When the (11-20) surface plane of Ni2CuAl4 (space group R-3m, No. 166) (6.1 Å thick) is calculated with PBEsol, the surface energy γ is 1.63 J m-2. When a neutral Zr vacancy (site 2 of 3) in Zr5TiN6 (space group C2/m) (36-atom cell) is calculated with HSE12s, the mean density of states in a window of roughly ±0.4 eV centred on EF is 0.270 states/eV per atom. We ran DD-PBE0 on the point defect Au_Na[0] in NaAu3ZrTe4 (space group P-43m, No. 215) (36 atoms per supercell) and found that its computed maximum bandgap in the neighbourhood of the Fermi energy is 1.126 eV and its computed energy gap between occupied and unoccupied states is 1.126 eV. We ran r²SCAN on the (101) surface plane of Fe3Pt2Pd (space group P4/mmm, No. 123) (10.4 Å thick) and found that its magnetization M is 1.78 μ_B/atom. When the (010) surface plane of Mg2B (space group C2/m, No. 12) (9.4 Å thick) is calculated with r2SCAN+rVV10 (remark: doubtful), the mean density of states in a window of roughly ±0.2 eV centred on EF is 0.334 states/eV per atom. When NbMnAs (space group P-62m, No. 189) is calculated with PBEsol+DMFT (remark: not the ground state), the max. long-lived d moment (PM state) is 2.209 μ_B and the largest unscreened (instantaneous) d-shell local moment is 2.788 μ_B. We ran LDA on Pb3CdTe4 (space group Cmmm, No. 65) and found that its average volume per atom is 31.1 Å3/atom. We ran BEEF-vdW on the (10-10) surface of ZrPo (space group P63/mmc) (13.0 Å film) and found that its computed band gap is 0.00 eV. When the (11-20) surface plane of CuZnOS (space group P3m1, No. 156) (5.0 Å thick) is calculated with r²SCAN, the vacuum work function is 5.75 eV. When Ti5Nb4 (space group Fmmm, No. 69) is calculated with PBEsol, the mean density of states in a window of roughly ±0.4 eV centred on EF is 1.628 states/eV per atom and the largest normal-mode wavenumber at the simulation cell's Brillouin-zone center is 209.7 cm⁻¹. We ran HSE06 on the point defect V_Rh[0] in RhPd3 (space group Pm-3m, No. 221) (in the rhodium-rich limit, using a cell of 32 atoms) (remark: doubtful: it includes the strain energy of another functional's geometry) and found that its ΔEf is 1.06 eV. When the point defect Sb_Ge in CaGe2P2 (space group R-3m, No. 166) (1 out of 14) is calculated with MS-B86bl (remark: doubtful: it includes the strain energy of another functional's geometry), the substitutional energy is 0.86 eV. We ran HSE06 on the (110) surface plane of SrRh2SiGe (space group P4/nmm, No. 129) (4.2 Å thick) and found that its computed band gap is 0.00 eV. When the point defect Zr_Rh[0] in Zr2MoRh (space group Fm-3m, No. 225) (32 atoms per supercell) is calculated with r²SCAN, the average outward breathing displacement of the defect's nearest neighbours is 0.093 angstrom and the largest displacement of a host atom is 0.093 angstrom. When the point defect B_Ga (site 2 of 2) in Ga4AlN5 (space group Imm2, No. 44) (with 12.5% boron) is calculated with MVS, the computed maximum bandgap in the neighbourhood of the Fermi energy is 3.147 eV and the computed energy gap between occupied and unoccupied states is 3.147 eV. Measurements on Al0.2Ga0.8N (alloy, P63mc) find an optical gap of 3.88 eV (film, 298 K, n-type, on sapphire, transmission cut-off near 320 nm, optical transmission). When the point defect Ca_La (6-fold site) in La3Al2 (space group P4/mbm, No. 127) (1 out of 18) is calculated with r2SCAN+SOC (remark: doubtful: it includes the strain energy of another functional's geometry), the substitutional energy is 0.39 eV. When the (001) surface of ScBi3S6 (space group P21/m) (11.0 Å film) is calculated with BLYP, the electron affinity is 3.41 eV. When the (100) surface plane of SrPdAgSi2 (space group I-4m2, No. 119) (6.5 Å thick) is calculated with r2SCAN+rVV10 (remark: doubtful: it includes the strain energy of another functional's geometry), the surface energy γ is 1.25 J m-2. When the point defect Ge_Si in wadsleyite-type Zn2SiO4 (1 out of 4) is calculated with PBEsol+D3(BJ) (remark: doubtful: it includes the strain energy of another functional's geometry), the substitutional energy is 3.36 eV. We ran BEEF-vdW on CaMg5P4 (space group P-3m1, No. 164) (remark: without LO-TO splitting) and found that its highest-frequency Γ mode without LO–TO splitting is 346 cm⁻¹. We ran HSE06 on the (010) surface plane of BaCF (space group C2/m, No. 12) (4.3 Å thick) and found that its computed band gap is 4.22 eV. When Mg8In3 (space group C2/m, No. 12) is calculated with LDA, the mean density of states in a window of roughly ±0.4 eV centred on EF is 0.407 states/eV per atom. We ran r²SCAN on Cd substituting for Ga in La2GaTe (space group Cmcm) (1 in 8) and found that its length of lattice vector a is 4.652 angstrom, its cell parameter along the b axis is 24.55 angstrom, its lattice parameter c is 4.459 angstrom, its average distance from the impurity site to the 2 nearest atoms is 2.940 angstrom and its per-atom volume change ΔV/V0 is 0.754 %. We ran r²SCAN on the point defect Bi_Te in NaGaTe2 (space group I-42d, No. 122) (1 out of 16) and found that its total spin moment per cell is 0.998 μ_B and its maximum atom-resolved spin moment is 0.379 μ_B.